We ran DFT (r2SCAN) on KNb8O14 (space group P63/mmc) and found that its theoretical density is 5.54 g/cm3, its ΔE vs. competing phases is 112 meV per atom, its cohesion energy is 6.56 eV atom⁻¹ and its total density of states (TDOS) at EF is 0.22 per eV per atom.
We ran DFT (r2SCAN) on NbRhPd2 (space group #139) and found that its theoretical density is 11.29 g/cm3, its ΔE vs. competing phases is 66 meV per atom, its cohesion energy is 5.44 eV atom⁻¹ and its total density of states (TDOS) at EF is 0.46 per eV per atom.
We ran DFT (r2SCAN) on Sc2TiN3 (space group #129) and found that its theoretical density is 4.65 g/cm3, its ΔE vs. competing phases is 20 meV per atom, its cohesion energy is 6.60 eV atom⁻¹ and its total density of states (TDOS) at EF is 0.16 per eV per atom.
We ran r2SCAN+U+rVV10 on Ca2CuO2Br2 (space group #128) and found that its theoretical density is 4.01 g/cm3 and its ΔE vs. competing phases is 16 meV per atom.
We ran DFT (r2SCAN) on MgMo3S4 (space group P1) and found that its theoretical density is 5.06 g/cm3, its ΔE vs. competing phases is -16 meV per atom and its cohesion energy is 4.79 eV atom⁻¹.
When RhIrB2 (space group #12) is calculated with DFT (r2SCAN), the theoretical density is 12.78 g/cm3, the ΔE vs. competing phases is 7 meV per atom, the cohesion energy is 6.55 eV atom⁻¹ and the total density of states (TDOS) at EF is 0.13 per eV per atom.
We ran r2SCAN+U on MnSb2SiO6 (space group #2) and found that its theoretical density is 4.30 g/cm3 and its ΔE vs. competing phases is 46 meV per atom.
We ran DFT (r2SCAN) on La6CrO12 (space group #148) and found that its theoretical density is 6.02 g/cm3, its ΔE vs. competing phases is 136 meV per atom and its cohesion energy is 6.46 eV atom⁻¹.
We ran r2SCAN+rVV10 on La2IrGe3 (space group #69) and found that its theoretical density is 8.37 g/cm3, its ΔE vs. competing phases is -18 meV per atom, its cohesion energy is 5.64 eV atom⁻¹ and its total density of states (TDOS) at EF is 0.32 per eV per atom.
We ran r2SCAN+D4 on TaSe3 (tantalum triselenide) (space group #11) and found that its theoretical density is 7.92 g/cm3, its ΔE vs. competing phases is 12 meV per atom and its total density of states (TDOS) at EF is 0.15 per eV per atom.
When BeSiN2 (beryllium silicon nitride) (space group #29) is calculated with DFT (r2SCAN), the theoretical density is 3.25 g/cm3, the ΔE vs. competing phases is -142 meV per atom and the cohesion energy is 5.91 eV atom⁻¹. Measurements on BeSiN2 (wurtzite, P63mc) find a density of 3.12 g/cm³ (pycnometric).
We ran DFT (r2SCAN) on WMnFeAl (space group #216) and found that its theoretical density is 10.85 g/cm3, its ΔE vs. competing phases is 88 meV per atom and its cohesion energy is 4.95 eV atom⁻¹.
When LiHf2N3 (space group #164) is calculated with DFT (PBEsol), the theoretical density is 9.90 g/cm3 and the ΔE vs. competing phases is 54 meV per atom.
When TaMo5Te8 (space group #144) is calculated with DFT (r2SCAN), the theoretical density is 7.50 g/cm3, the ΔE vs. competing phases is 21 meV per atom, the cohesion energy is 4.18 eV atom⁻¹ and the total density of states (TDOS) at EF is 0.66 per eV per atom.
When (CO2)3(BCl3) (space group #146) is calculated with r2SCAN+rVV10, the theoretical density is 1.71 g/cm3, the ΔE vs. competing phases is 29 meV per atom and the cohesion energy is 5.17 eV atom⁻¹.
We ran DFT (r2SCAN) on Li23Zr12N23 (space group R3) and found that its theoretical density is 4.32 g/cm3, its ΔE vs. competing phases is 30 meV per atom and its cohesion energy is 4.98 eV atom⁻¹.